Computed values

In at the coincidence interface of Cu(111) with N-terminated wurtzite AlN(000-1), one solute atom per 0.72 nm², matched at 13:9 surface cells, rotated by 13.9°, AlN strained by -2.2% and -2.2% by DFT (r2SCAN) (remark: not checked against measurements; an idealized interface, with no sites tried inside the AlN; the cell's two interfaces act on each other across the thin layer; the fracture surfaces are metastable; the conductor would break within itself first; includes a transfer of charge that parted faces wouldn't have) => solute free-surface segregation energy, AlN fracture surface vs bulk Cu substitutional site (negative if favourable) -2.82 eV
Re at the Cu(111)/TaN(0001) coincidence interface with N-terminated WC-type TaN, one solute atom per 0.66 nm², with TaN strained -0.6% and -0.6% to fit a 4:3 surface-cell match at 30° rotation by DFT (r2SCAN) (remark: not checked against measurements; an idealized interface, with no sites tried inside the TaN; the fracture surfaces are metastable) => fracture-surface segregation energy of a solute in Cu, from a bulk substitutional site to the Cu fracture surface, negative if bound 0.11 eV